Computed values

HfSi2 (Cmcm), cleavage on the (010) plane, C49 structure, axes c < a < b, cut between atomic planes 1.55 Å apart, with Si outermost on both sides; DFT (r2SCAN); traction (at a rigid opening of 1.4 Å): 13.8 GPa; traction (at a rigid opening of 1.9 Å): 5.35 GPa; traction (at a rigid opening of 2.6 Å): 1.79 GPa; traction (at a rigid opening of 3.6 Å): 0.54 GPa
gas-phase reaction ZnMe(acac) → Zn(acac) + Me, acac: acetylacetonato; ωB97M-V//PBE0-D3(BJ) (remark: this method missed its lab check); bond dissociation enthalpy at 298 K: 314.8 kJ/mol; Gibbs energy of reaction at 298 K and 1 bar: 272 kJ/mol; Gibbs energy of reaction at 500 K and 1 bar: 241 kJ/mol; Gibbs energy of reaction at 700 K and 1 bar: 210 kJ/mol
Ru(0001) with 1.0 F per nm² on its terrace, etch step *Ru + *F → RuF(g) (the Ru is an adatom, and takes F from the terrace), 1.01 nm² cell; RPBE//r2SCAN+rVV10 (remark: not checked against measurements; its electronic state is in doubt); reaction energy (to the adsorbed products, before desorption): 0.11 eV; reaction energy (to the adsorbed product in its lowest form found): -0.98 eV
aqueous [HfCl2(OH)3(H2O)]⁻, octahedral, singlet; B3LYP-D4/C-PCM with no outer waters; O-H bond length of the most positive H: 0.971 Å; zero-point energy: 161.7 kJ/mol; coordination number of Hf: 6
orthorhombic HfAl (Cmcm), Al vacancy defect; DFT (PBEsol) (remark: the same calculation in r2SCAN missed its lab check on diffusion in compounds); migration barrier (along a): 1.59 eV; activation energy of diffusion, formation plus migration (along a, stoichiometric crystal at 300 °C): 3.81 eV; migration barrier (along c): 0.88 eV; activation energy of diffusion, formation plus migration (along c, stoichiometric crystal at 300 °C): 3.11 eV
the gas-phase reaction SiMe3(NHMe) → SiHMe3 + HN=CH2; transition-state theory on CCSD(T)//PBE0-D3(BJ) (remark: not checked against measurements); log10 of the high-pressure rate constant in s⁻¹ (200 °C): -25.7; log10 of the high-pressure rate constant in s⁻¹ (300 °C): -19.1; log10 of the high-pressure rate constant in s⁻¹ (400 °C): -14.4
amorphous Si3N4 with 4.3 NH2 and 4.3 NH per nm², reaction Ru(chd)(CO)3 → RuC9H8O3(NH2)* (in which the surface's Si-N bond parts, with what it took from the surface in brackets; Ru(chd)(CO)3 = tricarbonyl(1,3-cyclohexadiene)ruthenium) at a full inhibitor layer of acetylacetone (enol) (bound by Hacac + NH2* → C5H7O2* + NH3; 3.4 per nm²), less one molecule per cell,, 1.16 nm² cell; rev-vdW-DF2//r2SCAN+rVV10 (remark: not checked against measurements; its edge-sharing tetrahedra may be unusually reactive; one patch of a glass that a learned potential made; the slab has a lower form); reaction energy (from the separated reactants to the adsorbed products): 0.48 eV
Tl-doped InGaZnO4 (R3m, 11.1% of In sites substituted, 1.4×10²¹ cm⁻³), crystalline, Ga and Zn in distinct layers, ordered neutral dopants, lattice constants fixed at pristine r2SCAN values, SOC neglected; DFT (r2SCAN) (remark: not checked against measurements); dopant scattering potential for electrons (rms matrix element times cell volume, between states 0.73 Å⁻¹ apart and 1.51 eV from the band edge): 120 eV Å³
NaPt3B (P6/mmm), r2SCAN structure; LAK + Boltzmann transport with a constant relaxation time (remark: the same calculation in r2SCAN missed its lab check on Hall coefficients for a constant mean free path; a component's sign depends on the scattering that is assumed); ordinary weak-field Hall coefficient at 295 K (negative if electron-like) (field along a): -0.903 ×10⁻¹⁰ m³/C; ordinary weak-field Hall coefficient at 295 K (negative if electron-like) (field along c): -1.02 ×10⁻¹⁰ m³/C; ordinary weak-field Hall coefficient at 295 K (negative if electron-like) (averaged over directions): -0.941 ×10⁻¹⁰ m³/C
gas-phase dissociation AlCl2(OEt) → AlCl2 + OEt; PBE0-D3(BJ)//ωB97X-D3(BJ) (remark: not checked against measurements; a structure keeps a stray imaginary mode); bond dissociation energy at 0 K: 4.52 eV
gas-phase reaction Al(CH3CH(CH3)O)I2 → AlHI2 + CH3C(CH3)O; ωB97M(2)//PBE0-D3(BJ) (remark: the same calculation in ωB97M-V missed its lab check on main-group barriers; the saddle lies below the separated products); activation enthalpy at 298 K (one step): 123.6 kJ/mol
Cl + Pt system (two neutral atoms in free space), ΔE = E_pair − ΣE_atom, lowest electronic state identified; scalar-relativistic r2SCAN (remark: not checked against measurements; lacks spin-orbit coupling, which matters here); interaction energy (1 Å apart): 132.6 eV; interaction energy (1.1 Å apart): 81.33 eV; interaction energy (1.2 Å apart): 49.78 eV; interaction energy (1.3 Å apart): 29.84 eV; interaction energy (1.4 Å apart): 17.02 eV; interaction energy (1.5 Å apart): 8.744 eV